First-principles data

Compound	Symmetry	Case	Functional	Result
trigonal Nb3Mo3C5N	P31m, No. 157	-	PBEsol	electronic DOS in a window of about ±0.4 eV centered on the Fermi energy 0.506 states/eV per atom; VRH shear modulus G 200.2 GPa; Young's modulus (Voigt–Reuss–Hill average) 488.9 GPa; elastic stiffness constant C11 476.5 GPa; elastic stiffness constant C12 113.5 GPa; elastic stiffness constant C13 211.5 GPa
rhombohedral TaS2	R-3m, No. 166	neutral oxygen in an interstitial position, 24 atoms per supercell	PBE+D3(BJ)	electronic DOS in a window of about ±0.4 eV centered on the Fermi energy 0.411 states/eV per atom